Q: What does HSE06 give for the orthorhombic La$_{3}$As$_{2}$S (010) surface in Immm (9.0 Å film) (remark: doubtful: it includes the strain energy of another functional's geometry)?
A: The specific surface energy is 0.62 J/m^2.

Task: estimate the LDA result for the (11-20) surface of SrRhAs in P63/mmc (8.3 Å film) (remark: doubtful: it includes the strain energy of another functional's geometry).
Answer: specific surface energy 1.11 J/m^2

Task: estimate the PBEsol result for the trigonal Cd$_{5}$ZnTe$_{6}$ (10$\bar{1}$0) surface in P31m (13.6 Å film).
Answer: specific surface energy 0.24 J/m^2

Task: estimate the MACE-MPA-0 (machine-learned potential) result for the orthorhombic TiNiGe (010) surface in Pnma (7.4 Å film).
Answer: specific surface energy 2.05 J/m^2

Task: estimate the r2SCAN result for the (101) surface of CuAlSe2 in P42/m (12.5 Å film).
Answer: specific surface energy 0.39 J/m^2

Task: estimate the HSE12s result for the rhombohedral Ru$_{6}$Pt (0001) surface in R$\bar{3}$m (15.4 Å film) (remark: doubtful: it includes the strain energy of another functional's geometry).
Answer: specific surface energy 2.69 J/m^2

Task: estimate the r2SCAN+D3(BJ)-ATM+SOC result for the rhombohedral SrCaNI (11$\bar{2}$0) surface in R$\bar{3}$m (3.9 Å film) (remark: doubtful: it includes the strain energy of another functional's geometry).
Answer: specific surface energy 0.47 J/m^2

Task: estimate the HSE06 result for the rhombohedral NaGdSe$_{2}$ (11$\bar{2}$0) surface in R$\bar{3}$m (4.1 Å film) (remark: doubtful: it includes the strain energy of another functional's geometry).
Answer: specific surface energy 0.58 J/m^2

Q: What does PBEsol give for the orthorhombic CeIrSb (010) surface in Pnma (6.8 Å film)?
A: The specific surface energy is 1.27 J/m^2.

Q: What does HSE06 give for the tetragonal MnFe$_{5}$Ni$_{4}$ (110) surface in P4mm (5.2 Å film) (remark: doubtful: it includes the strain energy of another functional's geometry)?
A: The specific surface energy is 1.64 J/m^2.

Q: What does PBEsol give for the (111) surface of PdIn2 in Fm-3m (14.7 Å film)?
A: The specific surface energy is 0.85 J/m^2.

Task: estimate the MS-PBEl result for the (100) surface of In3GaP4 in I-42m (8.7 Å film) (remark: doubtful: it includes the strain energy of another functional's geometry).
Answer: specific surface energy 0.90 J/m^2